Calculated properties

compound, symmetry, system, functional, remark, result, experimental value
CaNb3O8, Cm, "neutral Nb-site vacancy (site 2 of 3), 36 atoms per supercell, pure elements as reference", HSE06, doubtful: it includes the strain energy of another functional's geometry, formation enthalpy 7.6 eV, -
Nb4Au(001), C2/m, d_slab = 21.7 Å, r2SCAN+rVV10, -, density of states within about 0.2 eV of the Fermi energy 0.868 states/eV per atom, -
TlInF3(100), I4/mmm, d_slab = 8.6 Å, HSE06, -, calculated lowest direct band-gap energy E_dir 3.934 eV, -
NbRh, P2/m, -, HSE03, -, calculated band gap 0.0 eV, "NbRh (phase not stated): band gap = 0 eV (a metal, no gap)"